First-principles data

Compound  Space group  System  Functional  Remark  Result
trigonal Ag$_{2}$AlCo  P3m1  under 2.5 GPa  PET-OMat-S (machine-learned potential)  -  volume 15 Å³ per atom
AuCrS2  R-3m  -  DFT-PBE  -  hole mass (harmonic mean over directions) 0.453 m_e; largest spin moment on one atom 2.752 μB
tetragonal niobium nitride  I4$_{1}$md  -  DFT-PBEsol  doubtful: the gap is so narrow that the bands may be inverted  electron effective mass 0.47 electron masses
Mg2ZnO3  P-3m1  -1% uniaxial strain along [0001]  SevenNet-0 (machine-learned potential)  without LO-TO splitting  highest zone-center phonon 597 cm⁻¹
tetragonal ordered BaZr$_{0.5}$Ti$_{0.5}$O$_{3}$  P4/mmm  -  PW91  doubtful  hole mass (harmonic mean over directions) 1.212 m_e
monoclinic Ge$_{6}$Si$_{5}$Zr  Cm  -  SevenNet-l3i5 (machine-learned potential)  -  volume 22 Å³ per atom
tetragonal Cs$_{2}$O$_{12}$SrV$_{4}$  P4/mmm  -  AM05  -  hole mass (harmonic mean over directions) 2.727 m_e
trigonal C$_{3}$Ge$_{3}$Sn$_{2}$  P3m1  under 6 GPa  rev-vdW-DF2  -  density of states within about 0.2 eV of the Fermi level 0.309 states/eV per atom